r²SCAN run on Cs2AgMg2F7 (space group I4/mmm, no. 139) finished: field gradient Vzz (Mg) = -1.16 ×10²¹ V/m², field gradient's asymmetry (Mg) = 0.00, quadrupole coupling size (Mg) = 5.59 MHz, highest NQR line (Mg) = 1.68 MHz